First-principles data

When the As$_{2}$Ga$_{2}$In$_{3}$P$_{3}$(010) surface [Cm] (film thickness 4.1 Å) is calculated with GGA-PBE, the mean distance to the nearest neighbour is 2.413 Å, the distance between the film's outermost nuclei is 2.983 Å and the shortest distance between two atoms is 2.311 Å.
We ran LDA on the IrPd$_{3}$(10$\bar{1}$0) surface [P$\bar{3}$m1] (film thickness 9.4 Å) and found that its mean distance to the nearest neighbour is 2.643 Å, its distance between the film's outermost nuclei is 8.360 Å and its shortest distance between two atoms is 2.598 Å.
We ran GGA-PBE on the Si$_{4}$TaW(100) surface [C2/m] (film thickness 8.0 Å) and found that its mean distance to the nearest neighbour is 2.580 Å, its distance between the film's outermost nuclei is 6.446 Å and its shortest distance between two atoms is 2.556 Å.
When the (100) surface of WIrO4 [Cmmm] (6.5 Å film) is calculated with GGA-PBEsol, the mean distance to the nearest neighbour is 1.925 Å, the distance between the film's outermost nuclei is 6.281 Å and the shortest distance between two atoms is 1.800 Å.
When a sheet of CuSnO2 [P4mm] (3 layers) is calculated with rev-vdW-DF2, the mean distance to the nearest neighbour is 2.023 Å, the height between the outermost atoms is 10.47 Å and the mean spacing of the layers is 4.453 Å.
When the CuIr(11$\bar{2}$0) surface [R$\bar{3}$m] (film thickness 4.0 Å) is calculated with r²SCAN, the mean distance to the nearest neighbour is 2.511 Å, the distance between the film's outermost nuclei is 2.531 Å and the shortest distance between two atoms is 2.430 Å.
When the cinnabar-type HgSe(10$\bar{1}$0) surface (film thickness 9.8 Å) is calculated with r²SCAN, the mean distance to the nearest neighbour is 2.513 Å, the distance between the film's outermost nuclei is 8.898 Å and the shortest distance between two atoms is 2.500 Å.
We ran GGA-PBEsol on the (110) surface of WMoN [I41md] (7.5 Å film) and found that its mean distance to the nearest neighbour is 2.012 Å, its distance between the film's outermost nuclei is 6.372 Å and its shortest distance between two atoms is 1.901 Å.
When the LaLuO$_{3}$(11$\bar{2}$0) surface [P3m1] (film thickness 5.6 Å) is calculated with GGA-PBE, the mean distance to the nearest neighbour is 2.171 Å, the distance between the film's outermost nuclei is 4.604 Å and the shortest distance between two atoms is 1.994 Å.
We ran GGA-PBE on the O$_{8}$TiV$_{3}$(001) surface [Immm] (film thickness 9.8 Å) and found that its mean distance to the nearest neighbour is 1.869 Å, its distance between the film's outermost nuclei is 8.951 Å and its shortest distance between two atoms is 1.764 Å.
When the (11-20) surface of Ga2AlB2P5 [R3m] (3.6 Å film) is calculated with GGA-PBE, the mean distance to the nearest neighbour is 2.081 Å, the distance between the film's outermost nuclei is 2.713 Å and the shortest distance between two atoms is 1.845 Å.
When the CrGa$_{2}$Mn(110) surface [Fm$\bar{3}$m] (film thickness 8.2 Å) is calculated with LDA, the mean distance to the nearest neighbour is 2.515 Å, the distance between the film's outermost nuclei is 6.681 Å and the shortest distance between two atoms is 2.493 Å.
When the CoLaSi(100) surface [P4/nmm] (film thickness 6.0 Å) is calculated with GGA-PBEsol, the mean distance to the nearest neighbour is 2.454 Å, the distance between the film's outermost nuclei is 4.526 Å and the shortest distance between two atoms is 2.247 Å.
When the ordered Hf$_{0.5}$Ti$_{0.5}$O$_{2}$(010) surface [P2$_{1}$2$_{1}$2] (film thickness 10.1 Å) is calculated with r²SCAN, the mean distance to the nearest neighbour is 1.895 Å, the distance between the film's outermost nuclei is 9.277 Å and the shortest distance between two atoms is 1.806 Å.
We ran GGA-PBEsol on the ilmenite CdO$_{3}$Sn(0001) surface (film thickness 15.0 Å) and found that its mean distance to the nearest neighbour is 2.087 Å, its distance between the film's outermost nuclei is 12.95 Å and its shortest distance between two atoms is 2.042 Å.
We ran GGA-PBEsol on the tetragonal Si$_{2}$W(001) surface (film thickness 3.9 Å) and found that its mean distance to the nearest neighbour is 2.520 Å, its distance between the film's outermost nuclei is 2.487 Å and its shortest distance between two atoms is 2.487 Å.
When the Pd(001) surface [Fm$\bar{3}$m] (film thickness 15.5 Å) is calculated with GGA-PBEsol, the mean distance to the nearest neighbour is 2.728 Å, the distance between the film's outermost nuclei is 13.49 Å and the shortest distance between two atoms is 2.718 Å.
When the (010) surface of HfZr2CN2 [Imm2] (6.9 Å film) is calculated with GGA-PBEsol, the mean distance to the nearest neighbour is 2.224 Å, the distance between the film's outermost nuclei is 4.663 Å and the shortest distance between two atoms is 2.148 Å.
We ran GGA-PBEsol on the CoNiSi$_{4}$(110) surface [C2/m] (film thickness 10.8 Å) and found that its mean distance to the nearest neighbour is 2.275 Å, its distance between the film's outermost nuclei is 10.26 Å and its shortest distance between two atoms is 2.226 Å.
When the Al$_{3}$Hf$_{2}$(100) surface [Fdd2] (film thickness 4.7 Å) is calculated with r²SCAN, the mean distance to the nearest neighbour is 2.804 Å, the distance between the film's outermost nuclei is 3.281 Å and the shortest distance between two atoms is 2.778 Å.
When the β-tin-type InSb(100) surface (film thickness 17.9 Å) is calculated with GGA-PBE, the mean distance to the nearest neighbour is 3.035 Å, the distance between the film's outermost nuclei is 15.22 Å and the shortest distance between two atoms is 3.016 Å.
When the (100) surface of TaNi3 [Pmmn] (8.4 Å film) is calculated with GGA-PBEsol, the mean distance to the nearest neighbour is 2.483 Å, the distance between the film's outermost nuclei is 6.274 Å and the shortest distance between two atoms is 2.424 Å.
We ran GGA-PBEsol on a (100)-oriented slab of AlAs$_{3}$GaIn (film thickness ca. 8 Å, Miller indices {100} in the underlying tetragonal lattice, Sb substitution at the outermost As positions) and found that its mean distance to the nearest neighbour is 2.518 Å, its height between the outermost atoms is 7.308 Å and its distance from a replaced site to the nearest atom of the rest of the film is 2.592 Å.
We ran GGA-PBEsol on the L10 CoNi(110) surface (film thickness 8.6 Å) and found that its mean distance to the nearest neighbour is 2.391 Å, its distance between the film's outermost nuclei is 6.797 Å and its shortest distance between two atoms is 2.374 Å.
We ran GGA-PBEsol on the InNaSe$_{2}$(11$\bar{2}$0) surface [R$\bar{3}$m] (film thickness 6.0 Å) and found that its mean distance to the nearest neighbour is 2.686 Å, its distance between the film's outermost nuclei is 4.276 Å and its shortest distance between two atoms is 2.527 Å.
We ran r²SCAN on the AlGa$_{3}$N$_{3}$P(010) surface [Cm] (film thickness 6.7 Å) and found that its mean distance to the nearest neighbour is 1.917 Å, its distance between the film's outermost nuclei is 6.451 Å and its shortest distance between two atoms is 1.814 Å.
We ran GGA-PBEsol on a (10$\bar{1}$0)-oriented slab of CdTe (thickness of about 12 Å, with substitution of the outermost Te by Se) and found that its mean distance to the nearest neighbour is 2.691 Å, its height between the outermost atoms is 9.129 Å and its distance from a replaced site to the nearest atom of the rest of the film is 2.536 Å.
When the M-O$_{4}$TaY(010) surface (film thickness 11.1 Å) is calculated with GGA-PBE, the mean distance to the nearest neighbour is 1.949 Å, the distance between the film's outermost nuclei is 10.30 Å and the shortest distance between two atoms is 1.863 Å.
We ran GGA-PBEsol on the (100) surface of α-CdSO4 [Pmn21] (13.0 Å film) and found that its mean distance to the nearest neighbour is 1.609 Å, its distance between the film's outermost nuclei is 12.14 Å and its shortest distance between two atoms is 1.472 Å.
We ran GGA-PBEsol on the InN$_{3}$ScY(010) surface [Imm2] (film thickness 4.7 Å) and found that its mean distance to the nearest neighbour is 2.232 Å, its distance between the film's outermost nuclei is 2.595 Å and its shortest distance between two atoms is 2.140 Å.
When a (0001)-oriented slab of Ga$_{2}$O$_{3}$ (thickness of about 9 Å, with substitution of the outermost Ga by Lu) is calculated with GGA-PBE, the mean distance to the nearest neighbour is 1.940 Å.
We ran GGA-PBE on the BaCu(10$\bar{1}$0) surface [P6$_{3}$/mmc] (film thickness 7.7 Å) and found that its mean distance to the nearest neighbour is 2.828 Å, its distance between the film's outermost nuclei is 6.356 Å and its shortest distance between two atoms is 2.443 Å.